Simulation summary

[DFT (PBEsol)] RuPd3Ge2Si2 (space group P4mm), +0.75% biaxial strain in the (001) plane: calculated bandgap = 0.0 eV